Calculated properties

A slab model of the (100) surface of AuIn3 (t ≈ 10 Å, outermost In atoms replaced with Cu) was studied in HISS+SOC, where its calculated VBM–CBM gap equals 0.00 eV. The (100) surface of HfTi2O (space group Cmmm) (6.9 Å film) was studied in SevenNet-l3i5 (machine-learned potential), where its surface energy γ equals 0.94 J/m².